Computed values

r2SCAN gives Al$_4$WTi (F222) a total magnetic moment per atom of 0.2 Bohr magnetons per atom.

PBEsol gives Ag2PbGeO4 (Ama2) a calculated lowest direct band-gap energy E$_{dir}$ of 1.440 eV.

PBE gives NaLaSn2O6 (Fm-3m) (at 12 GPa) a calculated lowest direct band-gap energy E$_{dir}$ of 2.243 eV.

HSE06 gives AlMo$_4$S$_8$ (F$\bar{4}$3m) (external pressure of 4.5 GPa) a calculated E$_g$ of 0.0 eV.